At the DFT-r2SCAN level, the 4H-SiC–Sr0.8Hf0.2O1.2 interface (remark: a learned potential made the glass) shows a dielectric film density of 5.13 g cm⁻³ and a gate dielectric optical permittivity ε_opt of 3.30.

According to DFT-r2SCAN, the GaN–AlPrO3 interface (remark: a learned potential made the glass) has a dielectric film density of 4.97 g cm⁻³ and a gate dielectric optical permittivity ε_opt of 3.45.

At the DFT-r2SCAN level, amorphous Si1O0.44N1.04 on GaN (remark: a learned potential made the glass) shows a dielectric film density of 2.61 g cm⁻³ and a gate dielectric optical permittivity ε_opt of 3.23.

At the DFT-r2SCAN level, the 4H-SiC–Be0.9In0.1O1.05 interface (remark: a learned potential made the glass) shows a dielectric film density of 3.16 g cm⁻³ and a gate dielectric optical permittivity ε_opt of 2.86.

At the DFT-r2SCAN level, the GaN–Al0.5Si0.5N1.17 interface (remark: a learned potential made the glass) shows a dielectric film density of 2.80 g cm⁻³ and a gate dielectric optical permittivity ε_opt of 3.96.

According to DFT-r2SCAN, the 4H-SiC–Nb0.8Sc0.2O2.3 interface (remark: a learned potential made the glass) has a dielectric film density of 3.40 g cm⁻³ and a gate dielectric optical permittivity ε_opt of 3.50.

According to DFT-r2SCAN, the GaN–Ca0.6Si0.4O1.4 interface (remark: a learned potential made the glass) has a dielectric film density of 2.73 g cm⁻³ and a gate dielectric optical permittivity ε_opt of 2.67.

At the DFT-r2SCAN level, the 4H-SiC–AlPO4 interface (remark: a learned potential made the glass) shows a dielectric film density of 2.14 g cm⁻³ and a gate dielectric optical permittivity ε_opt of 2.07.